According to r²SCAN+rVV10, palmierite-type Ba3P2O8(0001) covered by rhombohedral Sb2Te2Se(0001) has a work of separation of 0.25 J/m², a shortest distance across of 3.51 Å and an interface dipole of 0.34 eV.